Calculated properties

| formula | space group | system | functional | local magnetic moment on the solute atom [μB] | ΔM_tot (defective minus pristine cell) [μB] |
|---|---|---|---|---|---|
| Ni | Fm-3m | Cr on Ni's site | PBEsol | -1.4 | -5.5 |
| hcp Co | P63/mmc, no. 194 | Nb-vacancy complex, most stable configuration on the diffusion path | RPBE | -0.6 | -5.5 |
| Au | Fm-3m | Ti on Au's site next to a vacancy of Au, in the lowest form on its migration path | PBEsol | 0.0 | 0.0 |
| bcc Fe | Im-3m | Al on Fe's site | PBEsol | 0.0 | -3.5 |
| 3C-Ag | - | substitutional Fe | PBEsol | 3.0 | 2.9 |
| face-centered cubic Rh | - | Ni-vacancy complex, most stable configuration on the diffusion path | r²SCAN | 0.8 | 2.0 |